DFT results

DFT-LDA predicts that a (110)-oriented SnCoGe surface in F-43m (6.2 Å thin film) has a work function φ of 4.80 eV.

DFT (r2SCAN) predicts that a (100)-oriented Ru2CoAl3 surface in P4/nmm (8.3 Å thin film) has a work function φ of 4.75 eV.

OFR2 gives a (100)-oriented Mg6AuGa surface in I4/mmm (12.3 Å thin film) a work function φ of 3.82 eV.

hybrid DFT (HSE06) gives a (100)-oriented Hf2TiNbN4 surface in I-4m2 (6.6 Å thin film) a work function φ of 2.21 eV.

DFT-LDA gives a (110)-oriented AuSb surface in Fm-3m (8.0 Å thin film) a work function φ of 5.00 eV.

optB88-vdW gives a (110)-oriented YScPt2 surface in Fm-3m (9.5 Å thin film) a work function φ of 3.51 eV.

DFT-LDA predicts that a sheet of Hf4S5SeTe2 in Pm (1 layer) (remark: doubtful) has a work function φ of 5.13 eV.

DFT (PBEsol) predicts that the (110) surface of CuMoO4 in Cmcm (9.6 Å film) has a work function φ of 4.96 eV.

DFT (r2SCAN) gives a (010)-oriented Li3OsO4 surface in C2/m (4.3 Å thin film) (remark: not the ground state) a work function φ of 4.49 eV.

r2SCAN+SOC predicts that the (10-10) surface of Mg2Ga in P-62m (13.4 Å film) has a work function φ of 3.92 eV.

hybrid DFT (HSE06) gives the (001) surface of MnCoPt2Ni2 in P2/m (12.7 Å film) a work function φ of 4.59 eV.

N12 gives a (110)-oriented film of ScZrPtPd (roughly 9 Å in thickness, outermost Pd sites occupied by Cu) a work function φ of 3.20 eV.